r2SCAN+rVV10 run on cubic BaMoO3 (110) on cubic ZrRu (110) finished: work per unit area to separate the interface into two free surfaces = 2.55 J/m2, shortest interatomic distance across the interface = 2.04 Å, ΔΦ (film relative to the substrate) = -0.753 eV
r2SCAN+rVV10 run on R-3m RbPrSe2(10-14) on R-3m RbLaS2(10-14) finished: work per unit area to separate the interface into two free surfaces = 0.923 J/m2, shortest interatomic distance across the interface = 2.90 Å, interface dipole = 0.337 eV
r2SCAN+rVV10 run on CrSi2-type NbGe2 (10-10) on tetragonal Co2B (101) finished: work per unit area to separate the interface into two free surfaces = 4.01 J/m2, shortest interatomic distance across the interface = 2.30 Å, ΔΦ (film relative to the substrate) = -0.724 eV
r2SCAN+rVV10 run on monoclinic ScAl3N4 (010) [wurtzite (11-20)] on orthorhombic Y3GaO6 (110) finished: work per unit area to separate the interface into two free surfaces = 1.84 J/m2, shortest interatomic distance across the interface = 1.79 Å, interface dipole = 0.448 eV
r2SCAN+rVV10 run on cubic RuAl (110) on hexagonal SrAgP (10-10) (remark: this method failed a lab check: work of separation) finished: work per unit area to separate the interface into two free surfaces = 2.01 J/m2
r2SCAN+rVV10 run on monoclinic XeF4 (10-2) on cubic MgAl2O4 (110) finished: work per unit area to separate the interface into two free surfaces = 2.22 J/m2, shortest interatomic distance across the interface = 1.72 Å, interface dipole = 1.55 eV
r2SCAN+rVV10 run on P63/mmc Ti2InN(0001) on P63/mmc SrIn2P2(0001), fit 2 (remark: this method failed a lab check: work of separation) finished: work per unit area to separate the interface into two free surfaces = 2.96 J/m2
r2SCAN+rVV10 run on body-centered cubic Na (110) on trigonal Ta2C (0001), coincidence cell 3 finished: work per unit area to separate the interface into two free surfaces = 1.55 J/m2, shortest interatomic distance across the interface = 3.07 Å, ΔΦ (film relative to the substrate) = -2.06 eV
r2SCAN+rVV10 run on Pm-3m NbIr3(111) on Pm-3m VRh3(111) finished: work per unit area to separate the interface into two free surfaces = 6.07 J/m2, shortest interatomic distance across the interface = 2.61 Å, ΔΦ (film relative to the substrate) = 0.284 eV
r2SCAN+rVV10 run on Fm-3m SrO(100) on Fm-3m TbN(100) finished: work per unit area to separate the interface into two free surfaces = 1.84 J/m2, shortest interatomic distance across the interface = 2.48 Å, interface dipole = -2.18 eV
r2SCAN+rVV10 run on orthorhombic Ti9Se2 (010) on bct In (110) finished: work per unit area to separate the interface into two free surfaces = 1.79 J/m2, shortest interatomic distance across the interface = 2.97 Å, ΔΦ (film relative to the substrate) = -0.0390 eV
r2SCAN+rVV10 run on orthorhombic SrBi2Ta2O9 (110) on hexagonal Al5C3N (0001) finished: work per unit area to separate the interface into two free surfaces = 0.999 J/m2, shortest interatomic distance across the interface = 1.77 Å, interface dipole = -0.0605 eV